Simulation summary

Task: estimate the PBEsol result for a sheet of Bi3SbSe6.
Answer: average nearest-neighbour interatomic distance 2.845 Å, z_max − z_min of the atomic positions 6.966 Å, length of lattice vector a 4.082 Å, lattice parameter b 7.080 Å and mean distance between the Se site and its first-shell neighbors 2.932 Å